Computed values

Task: estimate the r²SCAN+rVV10 result for the HgTiAs₂O₈ (101̄) surface (C2/m).
Answer: electron affinity calculated with the slab's functional 5.92 eV and ionization energy calculated with the slab's functional 8.65 eV